DFT results

According to AM05, the (100) surface of Ba3Pd7In2 [C2/m] (4.7 Å film) has a work function of 2.5 eV.

At the rMS-RPBEl level, Nb substituting for Ta (site 4 of 4) in a sheet of Ta4WSe10 (1 in 8) shows a work function of 5.2 eV.

According to optB86b-vdW, the (100) face of Sc₅GeS₄ [I4/m] (8.2 Å thick film) has a work function of 3.3 eV.

According to DFT-PBEsol, the (101̄0) face of UIrAl [P6̄2m] (5.9 Å thick film) has a work function of 3.1 eV.

According to HSE12s, a thin film exposing the (101̄0) face of Sc₃Ga (approximately 11 Å thick, with Fe on the outermost Sc sites) has a work function of 3.9 eV.

At the DFT-PBEsol level, the (101) surface of Sc2BiO2 [I4/mmm] (7.0 Å film) (remark: doubtful: the k-mesh, or the interpolation on it, may be too coarse) shows a work function of 3.0 eV.

According to HISS, the (110) face of Sr₃YZn₄ [P4/mmm] (10.6 Å thick film) has a work function of 3.0 eV.

At the DFT-PBEsol level, the (110) surface of WMo2Cr [P4mm] (4.3 Å film) shows a work function of 4.6 eV.

According to hybrid DFT (HSE06), the (010) face of Sc₂TiRu₃Si₃ [Amm2] (17.4 Å thick film) has a work function of 3.9 eV.

At the DFT-PBEsol level, a thin film exposing the (112̄0) face of TaWC₂ (approximately 7 Å thick, with Mo on the outermost Ta sites) shows a work function of 4.5 eV.

At the DFT (r2SCAN) level, the (100) face of BaMg₅Au₂ [Immm] (10.8 Å thick film) shows a work function of 3.3 eV.

At the optB88-vdW level, the (010) face of SrLaIr₂Ge₄ [Amm2] (8.8 Å thick film) shows a work function of 3.3 eV.